compound  space group  case  theory  result
TaCsSeS2(110)  Cmc21  -  r2SCAN+rVV10  surface energy γ 0.24 J/m2
MoSi(110)  P213  -  DFT-r2SCAN  surface energy γ 2.26 J/m2
Ruddlesden-Popper Sr3Fe2O6  I4/mmm  -  DFT-HSE06  theoretical min. direct gap 3.60 eV; density ρ 5.16 g/cm^3; ΔE vs. competing phases -14 meV/atom
Al16CrTi15  P4/mmm  u: 4.1, double counting: fixed, bands: pbesol, kelvin: 600  PBEsol+DMFT at 600 K with U = 4.1 eV and a fixed double counting  proportion of states on the magnetic ions at the poorer edge of the DMFT band gap, defined as 0 if the gap is absent or set by a broad band 0.00 %